With r2SCAN+U, we obtain for CsTiF$_{4}$ in P4/nmm a principal component of the electric field gradient at the titanium site of 2.29 ×10²¹ V/m², an electric field gradient asymmetry η at the titanium nucleus of 0.03, a magnitude of the Ti quadrupole coupling constant of 13.7 MHz and a highest pure quadrupole resonance frequency of titanium of 2.93 MHz.
With r²SCAN, we obtain for CaNpVO$_{6}$ in C2/c a theoretical band gap of 1.53 eV.
Calculations on Ba$_{3}$ZnO$_{4}$ in R$\bar{3}$c with HSE06 yield a theoretical band gap of 3.48 eV.
With r2SCAN+U, we obtain for RbLuFeO$_{3}$ in Cmcm a magnitude of the Lu quadrupole coupling constant of 1705 MHz, a highest pure quadrupole resonance frequency of lutetium of 351 MHz, a principal component of the electric field gradient at the iron site of 24.6 ×10²¹ V/m² and an electric field gradient asymmetry η at the iron nucleus of 0.34.
With r2SCAN+rVV10, we obtain for C$_{6}$H$_{14}$ClNO$_{5}$ in P2$_{1}$ a N 2p orbital occupancy per atom of 4.0, a nitrogen 2p band centre (filled states only, valence band top at zero) of -7.06 eV, a Cl 3p orbital occupancy per atom of 5.7 and a chlorine 3p band centre (filled states only, valence band top at zero) of -0.84 eV.
With r2SCAN+rVV10, we obtain for La$_{5}$Sb$_{3}$ in P6$_{3}$/mcm a shortest La–Sb distance of 3.22 Å and a closest La–La contact distance of 3.32 Å.
Calculations on C11H15N5O2 in P-1 with r2SCAN+rVV10 yield a convex hull distance ΔE$_{hull}$ of 142 meV/atom, an atomization energy per atom of 4.76 eV/atom and a density of 1.47 g/cm^3.
Calculations on SrLa$_{4}$Zn$_{5}$ in P4/mmm with r²SCAN yield a d ln μ/d ln V of the magnetic moment μ of 2.70 and a bulk modulus B of 44.1 GPa.
Calculations on Fe$_{3}$Nb(PO$_{4}$)$_{6}$ in R3 with r2SCAN+U yield a Fe 3d orbital occupancy per atom of 5.6, a centre of gravity of the occupied Fe 3d states with respect to the Fermi energy of -5.66 eV, a Nb 4d orbital occupancy per atom of 2.5, a centre of gravity of the occupied Nb 4d states with respect to the Fermi energy of -4.64 eV, a P 3p orbital occupancy per atom of 1.0 and a centre of gravity of the occupied P 3p states with respect to the Fermi energy of -4.99 eV.
With r²SCAN, we obtain for Gd$_{2}$O$_{2}$(CO$_{3}$) in Ama2 a shortest C–O distance of 1.27 Å and a shortest Gd–O distance of 2.31 Å.
With r2SCAN+U, we obtain for PbAc$_{2}$CoO$_{6}$ in P2$_{1}$/c an abs(m$_{spin}$) on Co (SOC) of 2.59 μB.
With r2SCAN+SOC, we obtain for C$_{8}$H$_{24}$AsInSi$_{2}$ in P$\bar{1}$ a hole-band spin splitting of 0.00 meV, a linear-in-k valence-band spin-splitting parameter of 0.00 eV Å, a spin-splitting energy ΔE (CB) of 0.00 meV and a spin-splitting parameter α of the conduction band of 0.00 eV Å.
With r²SCAN, we obtain for EuZn$_{2}$Sn$_{2}$ in P4/nmm a Eu 5d orbital occupancy per atom of 1.7, a centre of gravity of the occupied Eu 5d states with respect to the Fermi energy of -3.39 eV, a Eu 4f orbital occupancy per atom of 6.9, a centre of gravity of the occupied Eu 4f states with respect to the Fermi energy of -0.53 eV, a Zn 3d orbital occupancy per atom of 10 and a centre of gravity of the occupied Zn 3d states with respect to the Fermi energy of -7.99 eV.
With r²SCAN, we obtain for LiBaYO$_{3}$ in Cmcm an E$_{f}$ of -3.06 eV/atom.
With HSE06, we obtain for Ba$_{2}$HfSnO$_{6}$ in Fm$\bar{3}$m a theoretical lowest direct bandgap of 5.83 eV, a bandgap calculated with spin–orbit coupling (SOC) of 5.83 eV and a theoretical E$_{g}$^dir (with SOC) of 5.83 eV.
Calculations on NaAc(SO4)2 in P-1 with r²SCAN yield a V/N of 13.3 Å³/atom.
Calculations on Ti5C3As2 in R-3m with r²SCAN yield a V/N of 12.6 Å³/atom.
With r²SCAN, we obtain for BaZnGa in P$\bar{6}$m2 a shortest Zn–Ga distance of 2.54 Å and a shortest Ba–Zn distance of 3.61 Å.
With r2SCAN shifted to the HSE06 gap, we obtain for Ba$_{2}$Ca(HPO$_{4}$)$_{2}$(H$_{2}$PO$_{4}$)$_{2}$ in P2$_{1}$/c a n (E ∥ b, λ = 589 nm) of 1.60, an index of refraction at 589 nm along a principal axis tilted 35° from a of 1.61 and a RI at 589 nm (24° from the c axis) of 1.64.
With r²SCAN, we obtain for LaAg$_{4}$In$_{8}$ in I4/mmm an imaginary part of the interband dielectric function at 0.5 eV of 105, an imaginary part of the interband dielectric function at 0.75 eV of 77, an imaginary part of the interband dielectric function at 1 eV of 69, an imaginary part of the interband dielectric function at 1.25 eV of 52, an imaginary part of the interband dielectric function at 1.5 eV of 41 and an imaginary part of the interband dielectric function at 2 eV of 26.
With r2SCAN+rVV10, we obtain for Tl2S5 in P212121 an electron DOS effective mass of 2.0 mₑ, an effective density of states at the conduction band edge at 300 K of 7e+19 per cm³, an energy separation between the two lowest conduction bands of 0.05 eV, a hole effective mass m$_{h}$* of 2.6 mₑ, a m$_{h}$* (DOS) of 5.1 mₑ and an effective density of states in the valence band at 300 K of 2.9e+20 per cm³.
Calculations on V$_{6}$SiC$_{4}$ in Cmcm with r²SCAN yield an imaginary part of the interband dielectric function at 0.5 eV of 79, an imaginary part of the interband dielectric function at 0.75 eV of 68, an imaginary part of the interband dielectric function at 1 eV of 49, an imaginary part of the interband dielectric function at 1.25 eV of 36, an imaginary part of the interband dielectric function at 1.5 eV of 27 and an imaginary part of the interband dielectric function at 2 eV of 18.
Calculations on CaTiBi3 in Pbcm with r2SCAN+rVV10 yield a magnitude of the Ti quadrupole coupling constant of 15.5 MHz and a highest pure quadrupole resonance frequency of titanium of 3.31 MHz.
With r2SCAN+U+rVV10, we obtain for TlCdVCl$_{6}$ in C2/c a principal component of the electric field gradient at the thallium site of -3.45 ×10²¹ V/m², an electric field gradient asymmetry η at the thallium nucleus of 0.35, a principal component of the electric field gradient at the cadmium site of 1.99 ×10²¹ V/m², an electric field gradient asymmetry η at the cadmium nucleus of 0.75, a principal component of the electric field gradient at the vanadium site of 6.81 ×10²¹ V/m² and an electric field gradient asymmetry η at the vanadium nucleus of 0.72.
Calculations on Rb$_{6}$U$_{2}$Mo$_{4}$O$_{21}$ in P$\bar{1}$ with r2SCAN shifted to the HSE06 gap+SOC yield a photon energy at which the direct absorption coefficient reaches 1 μm⁻¹ of 3.75 eV, a theoretical absorption onset relative to the band gap of 0.03 eV, a photon energy at which the direct absorption coefficient reaches 10 μm⁻¹ of 4.82 eV, a direct-transition absorption coefficient α(589 nm) of 0.00 per μm and a η$_{max}$ of an ideal 0.5 μm thick solar cell (direct transitions only) of 0.4 %.
With r2SCAN+rVV10, we obtain for Cs$_{3}$HoTm$_{2}$Se$_{6}$ in C2/m an E$_{f}$ of -2.03 eV/atom.
Calculations on PbFeBrCl$_{4}$ in P$\bar{1}$ with r2SCAN+U+rVV10 yield a bromine 4p band centre (filled states only, valence band top at zero) of -0.79 eV, a Cl 3p orbital occupancy per atom of 5.5 and a chlorine 3p band centre (filled states only, valence band top at zero) of -1.98 eV.
Calculations on TlLuSiS$_{4}$ in P2$_{1}$2$_{1}$2$_{1}$ with r²SCAN yield a convex hull distance ΔE$_{hull}$ of 0.0 meV/atom, an atomization energy per atom of 4.58 eV/atom, a density of 5.19 g/cm^3 and a formation energy with SOC of -1.286 eV/atom.
Calculations on FrLiCO3 in P21/c with r²SCAN yield a V/N of 16.1 Å³/atom.
With r²SCAN, we obtain for ScFe6P4 in P-6m2 a d ln μ/d ln V of the magnetic moment μ of 3.19 and a bulk modulus B of 131 GPa.
With r2SCAN+rVV10 shifted to the HSE06 gap, we obtain for Rb$_{2}$HgSnBr$_{6}$ in R$\bar{3}$ a theoretical absorption onset relative to the band gap of 0.79 eV, a photon energy at which the direct absorption coefficient reaches 10 μm⁻¹ of 1.84 eV, a direct-transition absorption coefficient α(589 nm) of 37 per μm and a η$_{max}$ of an ideal 0.5 μm thick solar cell (direct transitions only) of 12.6 %.
Calculations on the 99Ru Mössbauer spectrum of Ta6CrRu3 in P21/m with r²SCAN yield a ⟨δ⟩ relative to Ru metal of 0.00 mm/s.